SevenNet-0 (machine-learned potential) run on ordered Sn0.2Si0.1Ge0.7 (space group Cm, no. 8), neutral Sn vacancy (V_Sn) (next to 4 Ge), 30-atom cell, from the pure elements finished: defect formation energy = 1.1 eV
LDA run on W2S3Se (space group P3m1), neutral S vacancy (site 3 of 3), 24-atom cell, from the pure elements (remark: doubtful: it includes the strain energy of another functional's geometry) finished: defect formation energy = 3.7 eV
MACE-MPA-0 (machine-learned potential) run on Mg2ZnO3 (space group Cc, no. 9), neutral O vacancy (V_O) (site 3 of 3), 36-atom cell, from the pure elements finished: defect formation energy = 5.3 eV
GGA-PBEsol run on Ti2AlCu (space group P4/mmm, no. 123), neutral interstitial N (N_i), 32-atom cell, from the pure elements finished: defect formation energy = -2.6 eV
r2SCAN+rVV10 run on ScInSi2O7 (space group C2, no. 5), neutral native In interstitial (In_i), 33-atom cell, from the pure elements (remark: doubtful: it includes the strain energy of another functional's geometry) finished: defect formation energy = 4.4 eV
GGA-PBE run on MgO (space group Fm-3m), neutral O vacancy, 32-atom cell, Mg-rich finished: defect formation energy = 1.2 eV
LDA run on SiGe (space group P-3m1), neutral Ge vacancy (next to 4 Ge), under -1.2% of biaxial strain in the (0001) plane, 32-atom cell, Si-rich (remark: doubtful: it includes the strain energy of another functional's geometry) finished: defect formation energy = 2.6 eV
SevenNet-0 (machine-learned potential) run on galena (PbS), neutral interstitial F (F_i), 32-atom cell, S-rich finished: defect formation energy = -2.3 eV